DFT results

Task: estimate the HSE06 result for the hydrogen–titanium complex (H_i–Ti_Hf) in m-HfO2 (total magnetic moment 0 μB for q = -1 and 1 μB for q = -2, metastable configuration at q = -1) (remark: one charge is never the lowest (negative U); the pair isn't bound at some charges; such energies were too low in their lab check).
Answer: photon energy of vertical emission on electron capture at charge -1, if radiative 0.71 eV and E_opt (vertical), electron photoionization to the conduction band from charge -2 2.84 eV

Task: estimate the HISS result for substitutional nickel on the tin site (Ni_Sn) in rutile O2Sn (M_tot = 3 μ_B at q = -1, M_tot = 2 μ_B at q = -2) (remark: the spin is unsure; such values missed their lab check).
Answer: photon energy of vertical emission on electron capture at charge -1, if radiative 1.01 eV, E_opt (vertical), electron photoionization to the conduction band from charge -2 2.65 eV, vertical optical emission energy, defect to valence band, charge -2 before capture 1.40 eV and E_abs for hole photoemission to the valence band from q = -1 (vertical) 3.04 eV

Q: What does DD-r2SCAN give for interstitial H in zinc-blende GaP (F-43m) (net spin 0 μB at charge +1 and 1 μB at charge 0, in a metastable form at charge 0) (remark: one charge is never the lowest (negative U); such values missed their lab check)?
A: The photon energy of vertical emission on electron capture at charge +1, if radiative is 0.43 eV, the E_opt (vertical), electron photoionization to the conduction band from charge 0 is 1.02 eV, the vertical optical emission energy, defect to valence band, charge 0 before capture is 1.34 eV and the E_abs for hole photoemission to the valence band from q = +1 (vertical) is 1.92 eV.

Q: What does HSE06 give for the tin–phosphorus complex (Sn_Si–P_Si) in low quartz (O2Si) (total magnetic moment 1 μB for q = 0 and 0 μB for q = -1, metastable configuration at q = -1) (remark: such energies were too low in their lab check)?
A: The photon energy of vertical emission on electron capture at charge 0, if radiative is 0.97 eV, the E_opt (vertical), electron photoionization to the conduction band from charge -1 is 4.07 eV, the vertical optical emission energy, defect to valence band, charge -1 before capture is 3.76 eV and the E_abs for hole photoemission to the valence band from q = 0 (vertical) is 6.85 eV.

Q: What does HSE06 give for substitutional carbon on the oxygen site (C_O) in ordered Hf0.5Zr0.5O2 (Pc) (at an O site coordinated by 1 Hf and 2 Zr (mean distance 2.11 Å), magnetic moment 1 μB in charge state +1 and 0 μB in charge state 0, metastable configuration in charge state +1) (remark: one charge is never the lowest (negative U); the host also self-traps holes; such energies were too low in their lab check)?
A: The vertical optical emission energy, defect to valence band, charge 0 before capture is 1.90 eV and the E_abs for hole photoemission to the valence band from q = +1 (vertical) is 4.06 eV.

Q: What does r2SCAN give for substitutional osmium on the titanium site (Os_Ti) in rutile (O2Ti) (M_tot = 2 μ_B at q = +2, M_tot = 3 μ_B at q = +1) (remark: depends on the cell's size; such energies were too low in their lab check)?
A: The photon energy of vertical emission on electron capture at charge +2, if radiative is 0.69 eV and the E_opt (vertical), electron photoionization to the conduction band from charge +1 is 2.01 eV.

Q: What does HSE06 give for a vacancy of O next to a vacancy of O in α-Al2O3 (R-3c) (net spin 1 μB at charge +1 and 0 μB at charge 0) (remark: such energies were too low in their lab check)?
A: The photon energy of vertical emission on electron capture at charge +1, if radiative is 2.64 eV, the E_opt (vertical), electron photoionization to the conduction band from charge 0 is 4.99 eV, the vertical optical emission energy, defect to valence band, charge 0 before capture is 3.13 eV and the E_abs for hole photoemission to the valence band from q = +1 (vertical) is 5.48 eV.

Task: estimate the HISS result for substitutional cobalt on the yttrium site (Co_Y) in cubic O3Y2 (6-coordinate Y site, mean Y–O bond length 2.28 Å, spin-only moments 4 μB (charge 0) and 3 μB (charge -1)) (remark: the host also self-traps holes; such values missed their lab check).
Answer: vertical optical emission energy, defect to valence band, charge -1 before capture 1.06 eV and E_abs for hole photoemission to the valence band from q = 0 (vertical) 3.64 eV